[WOF5(OH)]³⁻(aq), pentagonal bipyramidal, doublet; B3LYP-D4/C-PCM with 12 explicit outer waters; mean bond length ⟨W–F⟩ 2.054 Å; average W=O bond length 1.848 Å; mean W–OH bond distance 1.982 Å; total number of HBs donated to the outer solvating waters 0.00; number of solute–outer water hydrogen bonds with the solute as acceptor 11
aqueous [WF4(OH)2]²⁻, octahedral, triplet; B3LYP-D4/C-PCM with 12 explicit outer waters; mean bond length ⟨W–F⟩ 2.046 Å; mean W–OH bond distance 1.975 Å; total number of HBs donated to the outer solvating waters 2; number of solute–outer water hydrogen bonds with the solute as acceptor 9